DFT results

With PBEsol, we obtain for a cadmium-for-gold substitution in monoclinic Zr2AuAl2 [#12] (site fraction 1/6) a density of states within about 0.4 eV of the Fermi energy of 0.610 states/eV per atom.
Calculations on orthorhombic Ag2InSbSe4 [#39] with HSE06 yield a formation energy from the elements of -0.3 eV per atom.
Calculations on PdPtGe2S8 [C2/m] with HSE06+D3 yield a mass density of 5.030 g/cm³, an average nearest-neighbour interatomic distance of 2.360 Å, a cell parameter a of 11.32 Å, a b of 6.900 Å, a lattice parameter c of 8.120 Å and a conventional-cell β of 132.9 degrees.
Calculations on the orthorhombic Ti4NiAl7 (001) surface [#71] (thickness t = 18.0 Å) with HSEsol yield a density of states within about 0.2 eV of the Fermi energy of 0.394 states/eV per atom.
Calculations on an oxygen-for-carbon substitution (site 1 of 6) in trigonal TiHf4NbC6 [#156] (site fraction 1/24) with r²SCAN-L yield a density of states within about 0.4 eV of the Fermi energy of 0.199 states/eV per atom.
Calculations on a lead-for-indium substitution (site 1 of 4) in monoclinic In4Ga4Se7Te [#6] (12.5% Pb-doped) with HSE06+D3(BJ) (remark: doubtful) yield a net spin magnetization integrated over the cell of 0.500 μ_B and a maximum atom-resolved spin moment of 0.086 μ_B.
Calculations on a neutral Se-on-W antisite (site 2 of 2) in TaW2MoSe8 [Cm] (24-atom cell) with rev-vdW-DF2 yield a density of states within about 0.4 eV of the Fermi energy of 0.239 states/eV per atom.
With HSE06, we obtain for cubic perovskite BaSnO3 a calculated widest band gap in the vicinity of the Fermi level of 2.521 eV and a calculated HOMO-LUMO gap of 2.521 eV. As measured, it has a band gap of 3.1 eV (perovskite).
Calculations on the tetragonal CoNi2Cu (110) surface [#123] (thickness t = 5.2 Å) with PBEsol+DMFT yield a largest paramagnetic-state d-shell local moment at long times of 1.661 μ_B and a largest instantaneous d-shell magnetic moment of 1.880 μ_B.
With r2SCAN, we obtain for orthorhombic AlGaSiO5 [#36] a mean bond length at the Ga site for 6-fold coordination of 2.012 Å.
With optPBE-vdW, we obtain for the (100) surface of BaAgSeF [P4/nmm] (4.3 Å film) (remark: doubtful: it includes the strain energy of another functional's geometry) a surface energy per unit area of 0.6 J/m2.
With PBEsol+SOC, we obtain for the (11-20) surface of LiDySe2 [R-3m] (4.0 Å film) a magnetic moment of 1.2 μB/atom.
Calculations on an arsenic-for-selenium substitution (site 2 of 4) in trigonal Mo2CrS2Se4 [#156] (site fraction 1/16) with CAM-B3LYP (remark: doubtful: the moment doesn't fit the electron count, so bands are partly filled on this k-mesh) yield a calculated HOMO-LUMO gap of 0.000 eV, a net spin magnetization integrated over the cell of 7.5 μ_B and a maximum atom-resolved spin moment of 2.708 μ_B.
With optPBE-vdW, we obtain for monoclinic Cs2PbSn2Te4 [#12] an electron effective mass of 0.34 mₑ.
With r2SCAN, we obtain for tetragonal CaMgLaAg [#99] a mean atomic volume of 29 A^3/atom.
With r²SCAN+SOC, we obtain for Co substituting for Pd (site 1 of 2) in D024 TiPd3 [P63/mmc] (1 in 36) a density of states within about 0.4 eV of the Fermi energy of 0.342 states/eV per atom.
Calculations on the tetragonal U2Ni2In (100) surface [#127] (thickness t = 3.7 Å) with LDA yield a workfunction of 3.8 eV.
With MS-B86bl, we obtain for a neutral Hf vacancy in HfZrNi4 [F-43m] (24-atom cell) a density of states within about 0.4 eV of the Fermi energy of 0.794 states/eV per atom.
Calculations on a neutral Pt vacancy (site 2 of 3) in a sheet of V2Pt3S3Se7 (30-atom cell) with PBEsol (remark: doubtful: it relaxed to a cell whose proportions differ from the given one's by over 8%) yield a workfunction of 4.9 eV.
Calculations on a (100) slab of KNa2VO4 (slab thickness of about 14 Å, surface indexed in the ordered cell) with HSE12 yield an ionisation energy of 7.5 eV.
With EAM (force field), we obtain for monoclinic Ti2TaMo6 [#12] a lowest q = 0 optical phonon frequency ν_opt (minus sign if imaginary) of 82.73 cm-1.
With SG4, we obtain for monoclinic Mo2Mn2VCo [#12] a mean atomic volume of 12 A^3/atom.
Calculations on the rhombohedral CdZn3Se2Te2 (11-20) surface [#160] (thickness t = 10.5 Å) with HISS yield an electron affinity χ of 3.5 eV.
Calculations on the (010) surface of CsH2I [Pmmn] (11.1 Å film) with PET-OMat-S (machine-learned potential) yield a surface energy per unit area of 0.1 J/m2.